Simulation summary

When an O atom (of a hydroxyl; neighbours Ga at 2.02 Å (which has 6 O), Zn at 2.08 Å (4 O); H at 0.987 Å; 0.99 Å from the defect) at interstitial H (charge +1; as a hydroxyl; nearest metals Zn at 2.3 Å, Ga at 2.5 Å, Ga at 2.6 Å, In at 2.6 Å and In at 2.9 Å) in amorphous In-Ga-Zn oxide (In:Ga:Zn = 2:1:3) is calculated with LAK ΔSCF on r2SCAN geometries (remark: a learned potential made the glass; without the cell's charged background, about 0.2 eV higher per unit of positive charge), the core-level O 1s binding-energy shift (relative to its element's mean in the defect-free film) is 1.34 eV.

We ran PBEsol ΔSCF on HSE06 geometries on an O atom (bonded to 1 W at 1.78 Å and 1 Zn at 2.15 Å with an angle of 102°; bonded to the added W; 6.3 Å into the amorphous In3GaZn2O8 from the other interface) at W on In's site with added H (charge +3; spin moment 1 μB; 7.0 Å into the amorphous In3GaZn2O8 from the interface) in a stack of a-Al₂O₃ on a-In₃GaZn₂O₈ (remark: atoms' shifts narrowly missed their lab check; one small model of the interface; the mean of any spin-split line; includes a wider rearrangement of the stack) and found that its core-level O 1s binding-energy shift (relative to the mean line inside the amorphous In3GaZn2O8 without the defect) is 1.08 eV.

When an O atom (bonded to 2 Hf at 1.97 to 2.03 Å and 1 Zn at 2.16 Å; 5.2 Å from the defect's centre; 1.3 Å into the amorphous HfO2 from the interface) at an O vacancy with added 2 H (charge +2; 0.4 Å into the amorphous In3GaZn2O8 from the interface) in a stack of amorphous HfO2 on amorphous In3GaZn2O8 is calculated with r2SCAN ΔSCF on HSE06 geometries (remark: atoms' shifts narrowly missed their lab check; one small model of the interface), the core-level O 1s binding-energy shift (relative to the same atom without the defect) is 0.50 eV.

When an O atom (of a hydroxyl; neighbours Zn at 1.91 Å (which has 4 O), In at 2.18 Å (6 O); H at 0.973 Å; 0.97 Å from the defect) at interstitial H (charge +1; as a hydroxyl; nearest metals Zn at 2.4 Å, Ga at 2.6 Å, In at 2.7 Å, Ga at 2.9 Å and Ga at 3.3 Å) in amorphous indium gallium zinc oxide with an atomic ratio of In:Ga:Zn = 1:4:1 is calculated with r2SCAN ΔSCF (remark: a learned potential made the glass; without the cell's charged background, about 0.2 eV higher per unit of positive charge), the core-level O 1s binding-energy shift (relative to its element's mean in the defect-free film) is 0.77 eV.

When an O atom (of a hydroxyl; neighbours Ga at 1.92 Å (which has 4 O), In at 2.15 Å (6 O); H at 0.989 Å; 0.99 Å from the defect) at an O vacancy holding two H (charge +2; as one H on metal and a hydroxyl; the missing O was bonded to 1 In, 1 Ga and 1 Zn; nearest metals Ga at 1.7 Å, In at 2.3 Å, Zn at 2.4 Å, In at 3.3 Å and Zn at 3.4 Å) in amorphous indium gallium zinc oxide with an atomic ratio of In:Ga:Zn = 2:1:2 is calculated with LAK ΔSCF on r2SCAN geometries (remark: a learned potential made the glass; without the cell's charged background, about 0.2 eV higher per unit of positive charge), the core-level O 1s binding-energy shift (relative to its element's mean in the defect-free film) is 1.82 eV.

We ran HSE06 ΔSCF on r2SCAN geometries on the Y_Zr-La_Zr complex in hafnium zirconate in #7 (polar orthorhombic phase, Hf and Zr in alternate (001) planes, charge 0, atom: O with 1 O at 1.50 Å, 1 Zr at 2.20 Å, 1 Y at 2.32 Å and 1 Hf at 2.38 Å, 2.3 Å from the defect) (remark: such values missed their lab check) and found that its core-level O 1s binding-energy shift (relative to the same site in the perfect crystal) is 3.17 eV and its core-level O 1s binding-energy shift (relative to the mean over O's sites in the perfect crystal) is 2.94 eV.

We ran HSE06 ΔSCF on r2SCAN geometries on an O atom (neighbours Ga at 1.93 Å (which has 4 O), Zn at 1.94 Å (4 O), Ga at 2.00 Å (3 O), Zn at 2.07 Å (4 O); 1.7 Å from the defect) at an O vacancy (charge 0; the missing O was bonded to 2 Ga and 1 Zn; nearest metals Ga at 1.4 Å, Zn at 1.8 Å, Ga at 2.0 Å, Zn at 3.1 Å and Zn at 3.2 Å) in amorphous gallium zinc oxide with an atomic Ga:Zn ratio of 1:1 (remark: not checked against measurements; a learned potential made the glass) and found that its core-level O 1s binding-energy shift (relative to its element's mean in the defect-free film) is 0.25 eV.

We ran PBEsol ΔSCF on r2SCAN+rVV10 geometries on an O atom (in a molecule with no bond to the surface; bonded to H and C; donating an H bond to O) of intact adsorbed EtCOOH on hydroxylated α-Al₂O₃(0001) (15.3 bridging OH/nm²) (coverage 0.73 × 10¹⁴ cm⁻²) (remark: not checked against measurements) and found that its core-level O 1s binding-energy shift (relative to O bonded to H and C in gaseous EtCOOH) is -2.52 eV.

When an O atom (bonded to 2 Si at 1.59 to 1.61 Å with an angle of 138°; 4.2 Å from the defect's centre; 3.0 Å into the amorphous SiO2 from the interface at the Si face (0001) of 4H-SiC) at interstitial H (charge +1; 1.4 Å into the amorphous SiO2 from the interface at the Si face (0001) of 4H-SiC) in a stack of nitrided SiO2 on the polar faces of 4H-SiC is calculated with HSE06 ΔSCF (remark: atoms' shifts narrowly missed their lab check; one small model of the interface), the core-level O 1s binding-energy shift (relative to the mean line inside the amorphous SiO2 without the defect) is 0.14 eV.

We ran r2SCAN ΔSCF on an O atom (neighbours Ga at 1.80 Å (which has 4 O), Ga at 1.82 Å (4 O), In at 2.20 Å (6 O); 2.54 Å from the defect) at an O vacancy (charge +2; the missing O was bonded to 1 In and 2 Ga; nearest metals Ga at 2.6 Å, In at 2.7 Å, In at 2.9 Å, Ga at 2.9 Å and Ga at 3.5 Å) in amorphous indium gallium oxide with an atomic In:Ga ratio of 2:1 (remark: not checked against measurements; a learned potential made the glass; includes a lasting rearrangement of the glass; without the cell's charged background, about 0.2 eV higher per unit of positive charge) and found that its core-level O 1s binding-energy shift (relative to its element's mean in the defect-free film) is 0.62 eV.

When an O atom (bonded to 1 Si at 1.75 Å and 2 Hf at 2.09 to 2.17 Å; 1.9 Å from the defect's centre; 1.2 Å into the amorphous HfSiO4 from the interface) at an O vacancy (charge +2; 2.8 Å into the amorphous HfSiO4 from the interface) in a stack of HfSiO₄ film on the Si(001) substrate is calculated with r2SCAN ΔSCF on HSE06 geometries (remark: atoms' shifts narrowly missed their lab check; one small model of the interface; a final state kept from drawing electrons into an empty level), the core-level O 1s binding-energy shift (relative to the same atom without the defect) is 1.71 eV.

We ran PBEsol ΔSCF on r2SCAN+rVV10 geometries on an O atom (in C4H11O3Ti; bonded to H and Ti; accepting an H bond from O, donating an H bond to O) of the adsorbed product of the step O-Ti(OEt)3* + H2O → O-Ti(OH)(OEt)2* + EtOH (earlier: Ti(OEt)4 monomer binds at O-H and loses OEt as EtOH) on hydroxylated anatase TiO2(001), with 4.7 terminal OH per nm² (coverage 0.78 per nm²) (remark: not checked against measurements; the real surface's full reconstruction is left out; the product may have lower forms) and found that its core-level O 1s binding-energy shift (relative to O bonded to 2 H in gaseous H2O) is -3.41 eV.

We ran PBEsol ΔSCF on r2SCAN+rVV10 geometries on an O atom (bonded to Mo) of intact adsorbed MoO2Cl2 on amorphous Ta2O5 with 4.7 OH per nm² (coverage 0.79 per nm²) (remark: not checked against measurements; one small patch, and a learned potential made the glass; the surface is metastable, as it has a lower form) and found that its core-level O 1s binding-energy shift (relative to O bonded to Mo in gaseous MoO2Cl2) is -2.34 eV.

We ran PBEsol ΔSCF on r2SCAN geometries on an O atom (bonded to 2 Al at 1.77 to 1.87 Å and 1 W at 2.53 Å; bonded to the added W; 4.6 Å into the amorphous Al2O3 from the electrode's outer plane) at W on Al's site (2.4 Å into the amorphous Al2O3 from the electrode's outer plane) in a stack of W(110)/a-Al₂O₃/W(110) stack with 6.2 extra O atoms per nm² (remark: atoms' shifts narrowly missed their lab check; one small model of the interface; the stack has a lower, rebuilt form; includes a wider rearrangement of the stack) and found that its core-level O 1s binding-energy shift (relative to the same atom without the defect) is -2.00 eV, its initial-state part of the O 1s shift (relative to the same atom without the defect) is -1.59 eV and its final-state (screening) part of the O 1s shift (relative to the same atom without the defect) is -0.41 eV.

When an O atom (neighbours Zn at 1.98 Å (which has 4 O), Zn at 1.98 Å (4 O), In at 2.18 Å (6 O), In at 2.18 Å (6 O)) in amorphous indium zinc oxide with an atomic In:Zn ratio of 1:5 (defect-free quenched configuration #3) is calculated with HSE06 ΔSCF on r2SCAN geometries (remark: not checked against measurements; a learned potential made the glass), the core-level O 1s binding-energy shift (relative to its element's mean in the defect-free film) is 0.04 eV.

When an O atom (bonded to H and C, and to Cu of the surface; donating an H bond to O) of intact adsorbed MeOH on bare (111) face of Cu₂O (coverage 0.81 × 10¹⁴ cm⁻²) is calculated with PBEsol ΔSCF on r2SCAN+rVV10 geometries (remark: not checked against measurements; another termination may be more stable; the surface is metastable, as it has a lower form; includes a rearrangement of the slab), the core-level O 1s binding-energy shift (relative to O bonded to H and C in gaseous MeOH) is -0.21 eV.

When the Y_La-Sr_La complex in hexagonal lanthanum sesquioxide (charge -1, atom: O with 1 Y at 2.22 Å, 2 La at 2.33 to 2.42 Å and 1 Sr at 2.45 Å, 2.2 Å from the defect) is calculated with r2SCAN ΔSCF (remark: such values missed their lab check), the core-level O 1s binding-energy shift (relative to the same site in the perfect crystal) is -0.26 eV, the core-level O 1s binding-energy shift (relative to the mean over O's sites in the perfect crystal) is -0.13 eV, the initial-state part of the O 1s shift (relative to the same site in the perfect crystal) is -0.37 eV and the final-state (screening) part of the O 1s shift (relative to the same site in the perfect crystal) is 0.11 eV.

We ran PBEsol ΔSCF on r2SCAN+rVV10 geometries on an O atom (bonded to 3 Cu of the surface) of the adsorbed product of the step MoO2Cl2 → MoOCl2* + O* on clean Cu(111) surface (coverage 1.14 × 10¹⁴ cm⁻²) (remark: not checked against measurements; not fully relaxed in its magnetic state; the product may have lower forms) and found that its core-level O 1s binding-energy shift (relative to O bonded to Mo in gaseous MoO2Cl2, after adding the adsorbate-free surface's work function) is -4.48 eV.

When an O atom (of a hydroxyl; neighbours Ga at 1.92 Å (which has 5 O), Zn at 2.04 Å (5 O); H at 0.963 Å; 0.96 Å from the defect) at interstitial H (charge -1; as a hydroxyl; nearest metals Zn at 2.5 Å, Ga at 2.5 Å, Ga at 2.5 Å, Ga at 2.6 Å and Ga at 2.8 Å) in amorphous gallium zinc oxide with an atomic Ga:Zn ratio of 5:1 is calculated with LAK ΔSCF on r2SCAN geometries (remark: a learned potential made the glass; metals trap two of the electrons; includes a lasting rearrangement of the glass; without the cell's charged background, about 0.2 eV higher per unit of positive charge), the core-level O 1s binding-energy shift (relative to its element's mean in the defect-free film) is 0.96 eV.

When an O atom (of a hydroxyl; neighbours In at 2.32 Å (which has 6 O), In at 2.34 Å (5 O), In at 2.35 Å (6 O); H at 0.989 Å; 0.99 Å from the defect) at interstitial H (charge +1; as a hydroxyl; nearest metals In at 2.7 Å, Zn at 2.9 Å, In at 3.0 Å, Zn at 3.0 Å and In at 3.0 Å) in amorphous indium gallium zinc oxide with an atomic ratio of In:Ga:Zn = 2:2:1 is calculated with HSE06 ΔSCF on r2SCAN geometries (remark: a learned potential made the glass; includes a lasting rearrangement of the glass; without the cell's charged background, about 0.2 eV higher per unit of positive charge), the core-level O 1s binding-energy shift (relative to its element's mean in the defect-free film) is 0.31 eV.

When an O atom (bonded to 2 Hf at 1.85 to 2.07 Å with an angle of 126°; 4.2 Å from the defect's centre; 2.5 Å into the amorphous HfO2 from the interface) at an O vacancy (charge +2; 3.2 Å into the amorphous HfO2 from the interface) in a stack of HfO₂ film on the Si(001) substrate is calculated with HSE06 ΔSCF (remark: atoms' shifts narrowly missed their lab check; one small model of the interface; not converged with the cell's size), the core-level O 1s binding-energy shift (relative to the mean line inside the amorphous HfO2 without the defect) is 0.71 eV.

We ran HSE06 ΔSCF on r2SCAN geometries on an O atom (neighbours In at 2.05 Å (which has 5 O), In at 2.15 Å (6 O), In at 2.22 Å (6 O); 2.71 Å from the defect) at interstitial H (charge -1; as H on metal; nearest metals In at 1.8 Å, Zn at 2.2 Å, In at 2.8 Å, In at 3.2 Å and In at 3.2 Å) in amorphous indium gallium zinc oxide with an atomic ratio of In:Ga:Zn = 10:1:1 (remark: not checked against measurements; a learned potential made the glass; usually not the lowest form at this charge; includes a lasting rearrangement of the glass; without the cell's charged background, about 0.2 eV higher per unit of positive charge) and found that its core-level O 1s binding-energy shift (relative to its element's mean in the defect-free film) is -0.68 eV.

We ran LAK ΔSCF on r2SCAN geometries on an O atom (of a hydroxyl; neighbours Zn at 1.92 Å (which has 4 O), Zn at 2.01 Å (4 O), Zn at 2.09 Å (5 O); H at 1.038 Å; 1.04 Å from the defect) at interstitial H (charge -1; as a hydroxyl; nearest metals Zn at 2.2 Å, Zn at 2.4 Å, Zn at 2.4 Å, Zn at 2.5 Å and Zn at 2.6 Å) in amorphous gallium zinc oxide with an atomic Ga:Zn ratio of 1:2 (remark: a learned potential made the glass; metals trap two of the electrons, and in HSE06 such forms are almost never as stable as charge +1; includes a lasting rearrangement of the glass; without the cell's charged background, about 0.2 eV higher per unit of positive charge) and found that its core-level O 1s binding-energy shift (relative to its element's mean in the defect-free film) is 0.81 eV.

When an O atom (bonded to 1 H at 0.97 Å and 1 Si at 1.58 Å with an angle of 128°; bonded to the added H; 4.2 Å into the amorphous SiO2 from the interface) at an O vacancy with added H (charge +3; 4.6 Å into the amorphous SiO2 from the interface) in a stack of model 2 of an amorphous SiO₂ film on amorphous InGaZnO₄ is calculated with r2SCAN ΔSCF on HSE06 geometries (remark: atoms' shifts narrowly missed their lab check; one small model of the interface; includes a wider rearrangement of the stack; atoms move off their sites; the passivant doesn't stay bonded at the defect; includes this model's interface dipole), the core-level O 1s binding-energy shift (relative to the mean line inside the amorphous InGaZnO4 without the defect) is 3.59 eV.